r²SCAN gives an In atom (bonded to 5 O; 3.51 Å from the defect) at an O vacancy (charge +2; the missing O was bonded to 2 In and 2 Zn; nearest metals In at 2.4 Å, Zn at 2.4 Å, In at 2.4 Å, Zn at 2.5 Å and Zn at 3.2 Å) in InGaZnO4 quenched into the amorphous state at 270 K ps⁻¹ (remark: such values missed their lab check, which had only other elements; a learned potential made the glass) a nuclear quadrupole interaction constant C_Q(¹¹⁵In) of -327 MHz and an EFG tensor asymmetry of 0.81.